monoclinic CH₅ClNO₃PZn in P2₁/c was studied in r2SCAN+rVV10, where its Cl root mean square displacement (1D RMSD) at 298 K equals 0.152 Å.
Within DFT-r2SCAN, monoclinic SrSnSiO₅ in C2/c is found to have a Sr root mean square displacement (1D RMSD) at 298 K of 0.117 Å, a Sn root mean square displacement (1D RMSD) at 298 K of 0.062 Å, a Si root mean square displacement (1D RMSD) at 298 K of 0.064 Å and an O root mean square displacement (1D RMSD) at 298 K of 0.087 Å.
Within DFT-r2SCAN, Cu4CrSe4 in I-42m is found to have a Cu root mean square displacement (1D RMSD) at 298 K of 0.124 Å, a Cr root mean square displacement (1D RMSD) at 298 K of 0.092 Å and a Se root mean square displacement (1D RMSD) at 298 K of 0.105 Å.
Within DFT-r2SCAN, BaLa2RuO7 in P21/c is found to have a Ba root mean square displacement (1D RMSD) at 298 K of 0.090 Å, a La root mean square displacement (1D RMSD) at 298 K of 0.075 Å, a Ru root mean square displacement (1D RMSD) at 298 K of 0.065 Å and an O root mean square displacement (1D RMSD) at 298 K of 0.096 Å.
Mn2Pt2O7 in Fd-3m was studied in r2SCAN+U, where its Mn root mean square displacement (1D RMSD) at 298 K equals 0.074 Å, its Pt root mean square displacement (1D RMSD) at 298 K equals 0.049 Å and its O root mean square displacement (1D RMSD) at 298 K equals 0.079 Å.
LiSr3As2H in Pnma was studied in DFT-r2SCAN, where its Li root mean square displacement (1D RMSD) at 298 K equals 0.127 Å, its Sr root mean square displacement (1D RMSD) at 298 K equals 0.102 Å, its As root mean square displacement (1D RMSD) at 298 K equals 0.095 Å and its H root mean square displacement (1D RMSD) at 298 K equals 0.159 Å.
orthorhombic ZnInCrSe₄ in Imma was studied in DFT-r2SCAN, where its Zn root mean square displacement (1D RMSD) at 298 K equals 0.107 Å, its In root mean square displacement (1D RMSD) at 298 K equals 0.107 Å, its Cr root mean square displacement (1D RMSD) at 298 K equals 0.085 Å and its Se root mean square displacement (1D RMSD) at 298 K equals 0.090 Å.
Within r2SCAN+rVV10, tetragonal magnesium indium sulfide in I-42m is found to have a Mg root mean square displacement (1D RMSD) at 298 K of 0.123 Å, an In root mean square displacement (1D RMSD) at 298 K of 0.113 Å and a S root mean square displacement (1D RMSD) at 298 K of 0.116 Å.
monoclinic manganese metasilicate in P2₁/c was studied in r2SCAN+U, where its Mn root mean square displacement (1D RMSD) at 298 K equals 0.089 Å, its Si root mean square displacement (1D RMSD) at 298 K equals 0.070 Å and its O root mean square displacement (1D RMSD) at 298 K equals 0.091 Å.
monoclinic Na₂Ca₃Br₈ in C2/m was studied in r2SCAN+rVV10, where its Na root mean square displacement (1D RMSD) at 298 K equals 0.200 Å, its Ca root mean square displacement (1D RMSD) at 298 K equals 0.163 Å and its Br root mean square displacement (1D RMSD) at 298 K equals 0.178 Å.
Within DFT-r2SCAN, cubic ZnMnCr₄S₈ in F-43m is found to have a Zn root mean square displacement (1D RMSD) at 298 K of 0.090 Å, a Mn root mean square displacement (1D RMSD) at 298 K of 0.086 Å, a Cr root mean square displacement (1D RMSD) at 298 K of 0.074 Å and a S root mean square displacement (1D RMSD) at 298 K of 0.079 Å.
Within r2SCAN+rVV10, orthorhombic Sr₄SbNTe in Cmcm is found to have a Sr root mean square displacement (1D RMSD) at 298 K of 0.110 Å, a Sb root mean square displacement (1D RMSD) at 298 K of 0.100 Å, a N root mean square displacement (1D RMSD) at 298 K of 0.100 Å and a Te root mean square displacement (1D RMSD) at 298 K of 0.105 Å.
tetragonal MnCo₅Ga₄ in P4/mmm was studied in DFT-r2SCAN, where its Mn root mean square displacement (1D RMSD) at 298 K equals 0.061 Å, its Co root mean square displacement (1D RMSD) at 298 K equals 0.067 Å and its Ga root mean square displacement (1D RMSD) at 298 K equals 0.066 Å.
Within DFT-r2SCAN, Pt5AgSi in P4/mmm is found to have a Pt root mean square displacement (1D RMSD) at 298 K of 0.077 Å, an Ag root mean square displacement (1D RMSD) at 298 K of 0.077 Å and a Si root mean square displacement (1D RMSD) at 298 K of 0.077 Å.
rhombohedral Bi₈Te₉ in R-3m was studied in r2SCAN+rVV10, where its Bi root mean square displacement (1D RMSD) at 298 K equals 0.122 Å and its Te root mean square displacement (1D RMSD) at 298 K equals 0.108 Å.
rhombohedral MnZr(BO₃)₂ in R-3 was studied in r2SCAN+U, where its Mn root mean square displacement (1D RMSD) at 298 K equals 0.079 Å, its Zr root mean square displacement (1D RMSD) at 298 K equals 0.065 Å, its B root mean square displacement (1D RMSD) at 298 K equals 0.072 Å and its O root mean square displacement (1D RMSD) at 298 K equals 0.081 Å.
Within DFT-r2SCAN, rhombohedral La₆IrO₁₂ in R-3 is found to have a La root mean square displacement (1D RMSD) at 298 K of 0.073 Å, an Ir root mean square displacement (1D RMSD) at 298 K of 0.060 Å and an O root mean square displacement (1D RMSD) at 298 K of 0.089 Å.
rhombohedral Mg₃RuO₆ in R-3 was studied in DFT-r2SCAN, where its Mg root mean square displacement (1D RMSD) at 298 K equals 0.081 Å, its Ru root mean square displacement (1D RMSD) at 298 K equals 0.062 Å and its O root mean square displacement (1D RMSD) at 298 K equals 0.082 Å.
Within r2SCAN+rVV10, orthorhombic K₃MoO(SH)S₃ in Pmn2₁ is found to have a K root mean square displacement (1D RMSD) at 298 K of 0.155 Å, a Mo root mean square displacement (1D RMSD) at 298 K of 0.118 Å, an O root mean square displacement (1D RMSD) at 298 K of 0.153 Å, a H root mean square displacement (1D RMSD) at 298 K of 0.241 Å and a S root mean square displacement (1D RMSD) at 298 K of 0.150 Å.
monoclinic Ni₂PdF₈ in C2/m was studied in r2SCAN+U, where its Ni root mean square displacement (1D RMSD) at 298 K equals 0.080 Å, its Pd root mean square displacement (1D RMSD) at 298 K equals 0.073 Å and its F root mean square displacement (1D RMSD) at 298 K equals 0.109 Å.
orthorhombic AuAlSe₂ in Ibam was studied in r2SCAN+rVV10, where its Au root mean square displacement (1D RMSD) at 298 K equals 0.136 Å, its Al root mean square displacement (1D RMSD) at 298 K equals 0.116 Å and its Se root mean square displacement (1D RMSD) at 298 K equals 0.117 Å.
rhombohedral Sr₂CuO₂Br in R-3m was studied in DFT-r2SCAN, where its Sr root mean square displacement (1D RMSD) at 298 K equals 0.105 Å, its Cu root mean square displacement (1D RMSD) at 298 K equals 0.112 Å, its O root mean square displacement (1D RMSD) at 298 K equals 0.109 Å and its Br root mean square displacement (1D RMSD) at 298 K equals 0.118 Å.
Within r2SCAN+rVV10, K2PdCl4 in P4/mmm is found to have a K root mean square displacement (1D RMSD) at 298 K of 0.156 Å, a Pd root mean square displacement (1D RMSD) at 298 K of 0.130 Å and a Cl root mean square displacement (1D RMSD) at 298 K of 0.150 Å.
alpha-lithium aluminum hexahydride was studied in DFT-r2SCAN, where its Li root mean square displacement (1D RMSD) at 298 K equals 0.133 Å, its Al root mean square displacement (1D RMSD) at 298 K equals 0.095 Å and its H root mean square displacement (1D RMSD) at 298 K equals 0.159 Å.
BaHCl in P4/nmm was studied in DFT-r2SCAN, where its Ba root mean square displacement (1D RMSD) at 298 K equals 0.104 Å, its H root mean square displacement (1D RMSD) at 298 K equals 0.167 Å and its Cl root mean square displacement (1D RMSD) at 298 K equals 0.127 Å.
Within r2SCAN+rVV10, Rb2MoO2S2 in C2/c is found to have a Rb root mean square displacement (1D RMSD) at 298 K of 0.155 Å, a Mo root mean square displacement (1D RMSD) at 298 K of 0.128 Å, an O root mean square displacement (1D RMSD) at 298 K of 0.156 Å and a S root mean square displacement (1D RMSD) at 298 K of 0.153 Å.
Within DFT-r2SCAN, tetragonal SrZnPF in P4/nmm is found to have a Sr root mean square displacement (1D RMSD) at 298 K of 0.091 Å, a Zn root mean square displacement (1D RMSD) at 298 K of 0.100 Å, a P root mean square displacement (1D RMSD) at 298 K of 0.088 Å and a F root mean square displacement (1D RMSD) at 298 K of 0.099 Å.
cubic Cs₂KRhF₆ in Fm-3m was studied in DFT-r2SCAN, where its Cs root mean square displacement (1D RMSD) at 298 K equals 0.136 Å, its K root mean square displacement (1D RMSD) at 298 K equals 0.108 Å, its Rh root mean square displacement (1D RMSD) at 298 K equals 0.090 Å and its F root mean square displacement (1D RMSD) at 298 K equals 0.147 Å.
tetragonal spinel zinc manganite was studied in r2SCAN+U, where its Zn root mean square displacement (1D RMSD) at 298 K equals 0.075 Å, its Mn root mean square displacement (1D RMSD) at 298 K equals 0.066 Å and its O root mean square displacement (1D RMSD) at 298 K equals 0.074 Å.
orthorhombic trinickel phosphide in Cmcm was studied in DFT-r2SCAN, where its Ni root mean square displacement (1D RMSD) at 298 K equals 0.072 Å and its P root mean square displacement (1D RMSD) at 298 K equals 0.067 Å.
Within DFT-r2SCAN, hexagonal KNbS₂ in P6₃/mmc is found to have a K root mean square displacement (1D RMSD) at 298 K of 0.108 Å, a Nb root mean square displacement (1D RMSD) at 298 K of 0.063 Å and a S root mean square displacement (1D RMSD) at 298 K of 0.075 Å.
monoclinic LiGaBr₃ in P2₁/m was studied in r2SCAN+rVV10, where its Li root mean square displacement (1D RMSD) at 298 K equals 0.216 Å, its Ga root mean square displacement (1D RMSD) at 298 K equals 0.134 Å and its Br root mean square displacement (1D RMSD) at 298 K equals 0.152 Å.